DFT results

compound, symmetry, method, result
Al2Si2O7, "C2/c, no. 15", r2SCAN, electronic part of the relative permittivity (εel) 2.71; lowest optical phonon frequency at Γ 130 cm-1; wavenumber of the highest vibrational mode at the Brillouin zone center with TO–LO splitting 1182 cm-1
BiScO4, P2/c, r2SCAN, electronic part of the relative permittivity (εel) 5.42; lowest optical phonon frequency at Γ 117 cm-1; wavenumber of the highest vibrational mode at the Brillouin zone center with TO–LO splitting 689 cm-1; mean polar phonon frequency 256 cm-1
AlAsO3, "R-3, no. 148", r2SCAN0, electronic part of the relative permittivity (εel) 2.95; lowest optical phonon frequency at Γ 198 cm-1; wavenumber of the highest vibrational mode at the Brillouin zone center with TO–LO splitting 896 cm-1
BaSbTe3, "P212121, no. 19", r2SCAN, electronic part of the relative permittivity (εel) 18.23